DFT results

Q: What does r2SCAN on r2SCAN+rVV10 geometries give for a surface Ti atom (bonded to 5 N, and to Si of the adsorbate; level with the adsorbate-free surface's top heavy atom) beside the adsorbed product of the step SiH3(NiPr2) → SiH3* + NiPr2* on bare TiN(100) surface (coverage 0.86 per nm²) (remark: the product may have lower forms)?
A: The Q$_{Bader}$ of Ti (ground state) is 1.80 e and the Ti Bader charge (core-hole state, incl. hole charge) is 1.41 e.

Q: What does r2SCAN on r2SCAN+rVV10 geometries give for a surface Ti atom (bonded to 5 O, and to O of the adsorbate; 1.5 Å below the adsorbate-free surface's top heavy atom) beside adsorbed atomic O on hydroxylated (001) surface of anatase TiO$_2$ with 4.7 terminal OH groups per nm² (coverage 0.78 per nm²) (remark: the real surface's full reconstruction is left out; a bond of the surface opens)?
A: The Q$_{Bader}$ of Ti (ground state) is 2.27 e and the Ti Bader charge (core-hole state, incl. hole charge) is 2.06 e.

Q: What does DFT (r2SCAN) give for Ti migration by the vacancy mechanism in Ni2Al3 (P-3m1) (on Al's site, paired with a vacancy of Al)?
A: The Bader charge of Ti in the lowest-energy configuration is 1.41 e, the Ti magnetic moment in the lowest-energy configuration is 0 Bohr magnetons, the relaxation volume in the lowest-energy state is -1.8 Å³, the closest Ti-Ni contact in the lowest-energy structure is 2.39 Å and the closest Ti-Al contact in the lowest-energy structure is 2.82 Å.

Task: estimate the r2SCAN on r2SCAN+rVV10 geometries result for a Ti atom (in Cl3Ti; bonded to 3 Cl, and to 2 O of the surface) of the adsorbed product of the step TiCl3* → TiCl2* + Cl* (earlier: TiCl4 dissociates at its bond to Cl) on bare ($\bar{1}$11) surface of monoclinic ZrO$_2$ (coverage 0.75 per nm²) (remark: the product may have lower forms; less sure, as electrons probably drifted into a level that the hole pulls down).
Answer: Ti Bader charge (core-hole state, incl. hole charge) 1.87 e and increase in the adsorbate's Bader electron population with the core hole (an overestimate of the charge transfer) 0.70

Task: estimate the DFT (r2SCAN) result for the P$_{C}$–Ti$_{Si}$ pair in 4H-silicon carbide (4H polytype, charge +1, on the C site with 4 Si at 1.89 Å and the Si site with 4 C at 1.88 to 1.89 Å, atom: Ti with 4 C at 1.98 to 2.31 Å, 1 P at 2.39 Å and 3 Si at 2.64 Å, part of the defect).
Answer: QTAIM atomic charge of Ti in the ground state 1.69 e

Q: What does r2SCAN on r2SCAN+rVV10 geometries give for a Ti atom (in C6H18N3Ti; bonded to 3 N, and to As of the surface) of the adsorbed product of the step Ti(NMe2)4 → Ti(NMe2)3* + NMe2* on bare GaAs(110) surface (coverage 0.74 per nm²) (remark: the product may have lower forms)?
A: The Q$_{Bader}$ of Ti (ground state) is 1.88 e.

Task: estimate the DFT (r2SCAN) result for Ti5Si3 (P63/mcm) (Mn5Si3-type structure).
Answer: Bader net atomic charge on Ti with 5 Si and 4 Ti nearest neighbours 1.12 e, Bader net atomic charge on Si with 9 Ti and 2 Si nearest neighbours -1.84 e and Bader charge of Ti at the site neighbouring 8 Ti and 6 Si 1.08 e

Task: estimate the DFT (r2SCAN) result for Ti_i in amorphous HfAl$_2$O$_5$ (charge +1, mean over cells' lowest sites) (remark: a learned potential made the glass; charge or spin leaves the guest in some cells).
Answer: Bader charge on the Ti atom 1.71 e and total magnetic moment 2 Bohr magnetons

Task: estimate the r2SCAN on r2SCAN+rVV10 geometries result for a Ti atom (in Cl3Ti; bonded to 3 Cl, and to 3 O of the surface) of the adsorbed product of the step O-H* + TiCl4 → O-TiCl3* + HCl on hydroxylated β-Ga$_2$O$_3$(010) (5.8 terminal OH/nm², 5.8 bridging OH/nm²) (coverage 0.73 per nm²) (remark: the product may have lower forms; less sure, as electrons probably drifted into a level that the hole pulls down).
Answer: Ti Bader charge (core-hole state, incl. hole charge) 1.93 e and increase in the adsorbate's Bader electron population with the core hole (an overestimate of the charge transfer) 0.63

Task: estimate the r2SCAN on r2SCAN+rVV10 geometries result for a Ti atom (bonded to 4 I, and to 4 Ir of the surface) of intact adsorbed TiI4 on adsorbate-free Ir (111) facet (coverage 0.98 per nm²) (remark: partly dissociated, with a bond stretched by over 18%; at best metastable, as a reacted form is lower).
Answer: Q$_{Bader}$ of Ti (ground state) 1.48 e, Ti Bader charge (core-hole state, incl. hole charge) 1.12 e and increase in the adsorbate's Bader electron population with the core hole (an overestimate of the charge transfer) 1.21

Task: estimate the DFT (r2SCAN) result for a single Ti atom inserted into an amorphous SiCN:H network with 39 at.% H (charge 0, mean over cells) (remark: the glass is a bond-switching model).
Answer: QTAIM charge of Ti at the transition state of migration 1.39 e, total magnetization at the diffusion saddle point 0.5 Bohr magnetons, nearest-neighbor distance of Ti at the transition state of migration 1.81 Å and E$_{strain}$ of the glass (transition state of migration) 5.40 eV

Task: estimate the DFT (r2SCAN) result for an extra Ti atom in OSG (SiCOH) with a methyl group on every Si (charge +1, mean over cells' lowest sites) (remark: the glass is a bond-switching model).
Answer: Bader charge on the Ti atom 1.78 e and total magnetic moment 1 Bohr magnetons